Q: What does r2SCAN molecular dynamics give for the recoil ejection of GeBr from the surface of HBr-modified Ge(100) (0.8 HBr nm⁻² added to the bare p(2×2) buckled-dimer surface) (kick along the outward normal to the group GeBr as a whole, which has 3 Ge-Ge bonds to the surface and whose Ge lies 2.23 Å below the highest atom, 1.28 nm² cell at 0 K, one trajectory after a recoil of 7.327 eV)?
A: The rise of the GeBr (at 181.19 fs) is 3.51 Å, the rise of the GeBr (at 225.19 fs) is 4.00 Å and the rise of the GeBr (at 275.79 fs) is 4.51 Å.